wurtzite AlN (P63mc), Hf on Al's site next to interstitial H, charge +1, spin 1/2, about Cs symmetry, nucleus: N with 4 Al at 1.90 to 1.92 Å and 1 H at 2.05 Å, 2.05 Å from the atom with the most spin, mean of 2 alike; HSE06 (remark: this charge is never the stable one); ¹⁴N Fermi contact hyperfine constant 13.3 MHz; ¹⁴N anisotropic hyperfine constant b (A∥ = a + 2b) 4.52 MHz; ¹⁴N NQCC 0.39 MHz; EFG asymmetry parameter η 0.31; integrated spin magnetization in the atom's Voronoi volume 0.082 electrons; site-projected net spin of s character (PAW sphere) 0.006 electrons